[r²SCAN and HSE06] lanthanum copper oxide LaCu2O4 (I4_1/a): strongest infrared line = 475 cm-1, strongest infrared line's intensity = 1131 km/mol, total infrared intensity = 3529 km/mol, highest polar longitudinal frequency = 626 cm-1